First-principles data

1. NdCuW2O8 in P-1: DFT-r2SCAN formation energy -2.44 eV per atom
2. BaF₂ in P2₁/m: DFT-HSE06 formation energy -4.00 eV per atom [expt.: BaF2 (fluorite type, Fm-3m): formation enthalpy = -287 kcal/mol, or -4.149 eV/atom (298 K)]
3. NaMnB₂O₅ in P1̄: r2SCAN+U formation energy -2.42 eV per atom
4. V2H in C2/m: DFT-r2SCAN formation energy -0.18 eV per atom
5. FeB2 in Pnma: DFT-r2SCAN formation energy -0.14 eV per atom
6. Si₃B₂O₆(BO₃)₂ in C2: DFT-PBE formation energy -2.52 eV per atom
7. KMnO₂ in Pmn2₁: DFT-PBEsol formation energy -1.66 eV per atom
8. CaLaTiMoO6 in Pc: DFT-r2SCAN formation energy -3.13 eV per atom
9. CsNa₂As in Fm3̄m: DFT-r2SCAN formation energy -0.41 eV per atom
10. CaCO₃ in P2₁2₁2₁: DFT-r2SCAN formation energy -2.42 eV per atom [expt.: CaCO3 (R-3c): formation enthalpy = -1211.3 kJ/mol (298 K)]
11. K₃SrTlSn₃ in P1̄: DFT-r2SCAN formation energy -0.39 eV per atom
12. K2BeF4 in Fd-3m: r2SCAN+rVV10 formation energy -3.20 eV per atom